Computed values

- monoclinic Ca2PuI6 (space group C2/m): r2SCAN+rVV10 sizes of spin moments (with spin-orbit coupling, Pu) 5.36 μB, net spin moment (with spin-orbit coupling) 5.86 μB per formula unit
- CsCrTe2O8 (space group P-3): r2SCAN meta-GGA sizes of spin moments (with spin-orbit coupling, Cr) 2.37 μB
- tetragonal CsCeTa2O7 (space group P4/mmm): r2SCAN+U sizes of spin moments (with spin-orbit coupling, Ce) 0.95 μB
- monoclinic MnZrTe4 (space group P2/m): r2SCAN+rVV10 sizes of spin moments (with spin-orbit coupling, Mn) 3.76 μB, net spin moment (with spin-orbit coupling) 3.30 μB per formula unit
- monoclinic NiV2Te6 (space group C2/m): r2SCAN+rVV10 sizes of spin moments (with spin-orbit coupling, V) 0.83 μB
- orthorhombic MnPt2Cu5 (space group Pbam): r2SCAN meta-GGA sizes of spin moments (with spin-orbit coupling, Mn) 3.96 μB
- monoclinic CuNpI6 (space group C2/m): r2SCAN+rVV10 sizes of spin moments (with spin-orbit coupling, Cu) 0.32 μB, sizes of spin moments (with spin-orbit coupling, Np) 2.99 μB
- tetragonal Cs4ReO5 (space group I4): r2SCAN+rVV10 sizes of spin moments (with spin-orbit coupling, Re) 0.32 μB, net spin moment (with spin-orbit coupling) 0.96 μB per formula unit
- trigonal K3NaPu2O9 (space group P-3m1): r2SCAN+U sizes of spin moments (with spin-orbit coupling, Pu) 1.18 μB
- Ni8RuPt2 (space group P-1): r2SCAN meta-GGA sizes of spin moments (with spin-orbit coupling, Ni) 0.86 μB, sizes of spin moments (with spin-orbit coupling, Ru) 1.41 μB, sizes of spin moments (with spin-orbit coupling, Pt) 0.39 μB, net spin moment (with spin-orbit coupling) 8.53 μB per formula unit
- K3NaU2Se6 (space group C2/m): r2SCAN+rVV10 sizes of spin moments (with spin-orbit coupling, U) 1.90 μB, net spin moment (with spin-orbit coupling) 3.77 μB per formula unit
- FeTaO4 (space group P2/c): r2SCAN+U sizes of spin moments (with spin-orbit coupling, Fe) 4.02 μB